compound  space group  system  method  remark  result  experiment
Y2ScInN4  Pmm2  -  PBEsol on HSE06 bands + SOC  -  one-third of the trace of the electron mobility tensor at room temperature 232.6 cm2/V·s; μn (∥ stress, 300 K) 333.6 cm2/V·s; electron mobility μe at room temperature averaged over directions normal to the stress axis 182.0 cm2/V·s  -
beryllium strontium arsenide (Be₂SrAs₂)  P3̄m1, no. 164  -  PBEsol on HSE06 bands + SOC  -  one-third of the trace of the electron mobility tensor at room temperature 62.65 cm2/V·s; μe,ab (300 K) 90.20 cm2/V·s; electron mobility μe in the c direction at room temperature 7.555 cm2/V·s; isotropically averaged hole mobility (T = 300 K) 289.7 cm2/V·s; basal-plane hole mobility at room temperature 352.6 cm2/V·s; μh,c (300 K) 163.8 cm2/V·s  -
tungsten molybdenum sulfide (WMoS₄)  P6̄m2, no. 187  -  PBEsol on HSE06 bands + SOC  -  one-third of the trace of the electron mobility tensor at room temperature 206.9 cm2/V·s; μe,ab (300 K) 308.6 cm2/V·s; electron mobility μe in the c direction at room temperature 3.627 cm2/V·s; μn (∥ stress, 300 K) 308.6 cm2/V·s; electron mobility μe at room temperature averaged over directions normal to the stress axis 156.1 cm2/V·s; isotropically averaged hole mobility (T = 300 K) 600.3 cm2/V·s  -
lithium gold hydride (LiAuH₂)  R3̄m, no. 166  uniaxial [0001] strain of -3%  PBEsol on HSE06 bands + SOC  -  one-third of the trace of the electron mobility tensor at room temperature 1417 cm2/V·s; μn (∥ stress, 300 K) 435.1 cm2/V·s; electron mobility μe at room temperature averaged over directions normal to the stress axis 1907 cm2/V·s  -
aluminum selenide (AlSe)  R3m, no. 160  -  PBEsol on HSE06 bands + SOC  -  one-third of the trace of the electron mobility tensor at room temperature 126.6 cm2/V·s; μe,ab (300 K) 133.4 cm2/V·s; electron mobility μe in the c direction at room temperature 113.0 cm2/V·s; isotropically averaged hole mobility (T = 300 K) 55.29 cm2/V·s; basal-plane hole mobility at room temperature 13.29 cm2/V·s; μh,c (300 K) 139.3 cm2/V·s  -
Zn3S2Se  R3m  +3% biaxial strain in the (0001) plane  PBEsol on HSE06 bands + SOC  -  one-third of the trace of the electron mobility tensor at room temperature 426.7 cm2/V·s; mean μe in the strained plane at room temperature 427.4 cm2/V·s; μe at room temperature (⊥ strained plane) 425.3 cm2/V·s; isotropically averaged hole mobility (T = 300 K) 37.72 cm2/V·s; ⟨μh⟩ in the strained plane (300 K) 52.61 cm2/V·s; hole drift mobility perpendicular to the plane of strain (T = 300 K) 7.950 cm2/V·s  -
Si₃Ge₂Sn  I4̄m2, no. 119  -  PBEsol on HSE06 bands + SOC  doubtful  one-third of the trace of the electron mobility tensor at room temperature 660.2 cm2/V·s; μe,ab (300 K) 955.1 cm2/V·s; electron mobility μe in the c direction at room temperature 70.54 cm2/V·s; μn (∥ stress, 300 K) 70.54 cm2/V·s; electron mobility μe at room temperature averaged over directions normal to the stress axis 955.1 cm2/V·s  -
β-BeO  -  uniaxial [001] strain of +0.5%  PBEsol on HSE06 bands + SOC  -  one-third of the trace of the electron mobility tensor at room temperature 431.2 cm2/V·s; μn (∥ stress, 300 K) 485.6 cm2/V·s; electron mobility μe at room temperature averaged over directions normal to the stress axis 404.0 cm2/V·s  -
4H-SnS₂  -  uniaxial [112̄0] strain of -2.4%  PBEsol on HSE06 bands + SOC  -  one-third of the trace of the electron mobility tensor at room temperature 101.2 cm2/V·s; μn (∥ stress, 300 K) 92.06 cm2/V·s; electron mobility μe at room temperature averaged over directions normal to the stress axis 105.7 cm2/V·s  SnS2 (P-3m1): electron mobility = 46 cm²/(V s) (single crystal, 298 K, n-type, vapor transport, annealed 500 C in sulfur)
potassium platinum sulfide (K₂PtS₂)  Immm, no. 71  -  PBEsol on HSE06 bands + SOC  -  one-third of the trace of the electron mobility tensor at room temperature 12.71 cm2/V·s  -
β-Li₃Sb  -  +3% (001) biaxial strain  PBEsol on HSE06 bands + SOC  -  one-third of the trace of the electron mobility tensor at room temperature 125.4 cm2/V·s; mean μe in the strained plane at room temperature 143.0 cm2/V·s; μe at room temperature (⊥ strained plane) 90.11 cm2/V·s  -
ZnO  I4cm  -1.5% biaxial strain in the (110) plane  PBEsol on HSE06 bands + SOC  -  one-third of the trace of the electron mobility tensor at room temperature 190.4 cm2/V·s; mean μe in the strained plane at room temperature 181.4 cm2/V·s; μe at room temperature (⊥ strained plane) 208.4 cm2/V·s  unstrained ZnO (zincite, P63mc): electron mobility = 200 cm²/(V s) (lattice mobility)
Al₂GaAsP₂  Cm, no. 8  -  PBEsol on HSE06 bands + SOC  -  one-third of the trace of the electron mobility tensor at room temperature 403.5 cm2/V·s; isotropically averaged hole mobility (T = 300 K) 217.6 cm2/V·s  -
Ga4P3Sb  I-42m  -  PBEsol on HSE06 bands + SOC  -  one-third of the trace of the electron mobility tensor at room temperature 1919 cm2/V·s; μe,ab (300 K) 2041 cm2/V·s; electron mobility μe in the c direction at room temperature 1674 cm2/V·s; isotropically averaged hole mobility (T = 300 K) 395.7 cm2/V·s; basal-plane hole mobility at room temperature 408.6 cm2/V·s; μh,c (300 K) 369.9 cm2/V·s  -
RbKLi2Te2  P4mm  -  PBEsol on HSE06 bands + SOC  -  one-third of the trace of the electron mobility tensor at room temperature 97.70 cm2/V·s; μe,ab (300 K) 98.78 cm2/V·s; electron mobility μe in the c direction at room temperature 95.54 cm2/V·s  -
magnesium zinc telluride (MgZnTe₂)  R3m, no. 160  +0.75% (0001) biaxial strain  PBEsol on HSE06 bands + SOC  -  one-third of the trace of the electron mobility tensor at room temperature 648.4 cm2/V·s; mean μe in the strained plane at room temperature 708.0 cm2/V·s; μe at room temperature (⊥ strained plane) 529.2 cm2/V·s; isotropically averaged hole mobility (T = 300 K) 58.52 cm2/V·s; ⟨μh⟩ in the strained plane (300 K) 51.75 cm2/V·s; hole drift mobility perpendicular to the plane of strain (T = 300 K) 72.06 cm2/V·s  -
yttrium scandium gallium nitride (YSc₂GaN₄)  R3m, no. 160  -  PBEsol on HSE06 bands + SOC  -  one-third of the trace of the electron mobility tensor at room temperature 389.4 cm2/V·s; μe,ab (300 K) 400.0 cm2/V·s; electron mobility μe in the c direction at room temperature 368.2 cm2/V·s; isotropically averaged hole mobility (T = 300 K) 198.4 cm2/V·s; basal-plane hole mobility at room temperature 96.93 cm2/V·s; μh,c (300 K) 401.3 cm2/V·s  -
AlInPAs  R3m, no. 160  at a pressure of 2 GPa  PBEsol on HSE06 bands + SOC  -  one-third of the trace of the electron mobility tensor at room temperature 400.8 cm2/V·s; μe,ab (300 K) 352.1 cm2/V·s; electron mobility μe in the c direction at room temperature 498.3 cm2/V·s; isotropically averaged hole mobility (T = 300 K) 203.9 cm2/V·s; basal-plane hole mobility at room temperature 255.1 cm2/V·s; μh,c (300 K) 101.6 cm2/V·s  -
SnPtS4  P-3m1  at 2 GPa  PBEsol on HSE06 bands + SOC  -  one-third of the trace of the electron mobility tensor at room temperature 178.8 cm2/V·s; μe,ab (300 K) 184.2 cm2/V·s; electron mobility μe in the c direction at room temperature 168.1 cm2/V·s; isotropically averaged hole mobility (T = 300 K) 30.09 cm2/V·s; basal-plane hole mobility at room temperature 19.30 cm2/V·s  -
YAuO2  R-3m  -  PBEsol on HSE06 bands + SOC  -  one-third of the trace of the electron mobility tensor at room temperature 83.30 cm2/V·s; μe,ab (300 K) 102.0 cm2/V·s; electron mobility μe in the c direction at room temperature 45.95 cm2/V·s  -
Al₃As₂Sb  I4̄m2, no. 119  -1.5% (001) biaxial strain  PBEsol on HSE06 bands + SOC  -  one-third of the trace of the electron mobility tensor at room temperature 506.7 cm2/V·s; mean μe in the strained plane at room temperature 436.9 cm2/V·s; μe at room temperature (⊥ strained plane) 646.4 cm2/V·s; isotropically averaged hole mobility (T = 300 K) 717.0 cm2/V·s; ⟨μh⟩ in the strained plane (300 K) 863.4 cm2/V·s; hole drift mobility perpendicular to the plane of strain (T = 300 K) 424.2 cm2/V·s  -
magnesium cadmium zinc oxide (Mg₂CdZnO₄)  P4̄m2, no. 115  +3% (001) biaxial strain  PBEsol on HSE06 bands + SOC  -  one-third of the trace of the electron mobility tensor at room temperature 170.7 cm2/V·s; mean μe in the strained plane at room temperature 171.2 cm2/V·s; μe at room temperature (⊥ strained plane) 169.7 cm2/V·s  -
MgCdO2  R-3m  +2% biaxial strain in the (0001) plane  PBEsol on HSE06 bands + SOC  -  one-third of the trace of the electron mobility tensor at room temperature 306.9 cm2/V·s; mean μe in the strained plane at room temperature 291.6 cm2/V·s; μe at room temperature (⊥ strained plane) 337.5 cm2/V·s  -
SrAsH  R3m, no. 160  -  PBEsol on HSE06 bands + SOC  -  one-third of the trace of the electron mobility tensor at room temperature 64.64 cm2/V·s; μe,ab (300 K) 60.66 cm2/V·s; electron mobility μe in the c direction at room temperature 72.61 cm2/V·s; isotropically averaged hole mobility (T = 300 K) 111.2 cm2/V·s; basal-plane hole mobility at room temperature 126.4 cm2/V·s; μh,c (300 K) 80.60 cm2/V·s  -